Pd5S2 in C2/c, (001) surface, 13.4 Å film / DFT-PBEsol / mean density of states in a window of roughly ±0.2 eV centred on E_F 0.461 states/eV per atom
tetragonal Hf-Ti-Cu compound HfTiCu in P4/nmm, tetragonal, (110)-oriented surface, 6.5 Å film / hybrid DFT (HSE06) / mean density of states in a window of roughly ±0.2 eV centred on E_F 0.988 states/eV per atom
tetragonal Rh-Co compound Rh8Co in I4/mmm, tetragonal / hybrid DFT (HSE06) (remark: not the ground state) / mean density of states in a window of roughly ±0.2 eV centred on E_F 0.785 states/eV per atom / DOS spin polarization near E_F -10.96 % / largest on-site spin moment 2.427 Bohr magnetons
tetragonal Ru-Zn-Al compound Ru2ZnAl3 in P4/mmm, tetragonal / DFT (r2SCAN) / mean density of states in a window of roughly ±0.2 eV centred on E_F 0.258 states/eV per atom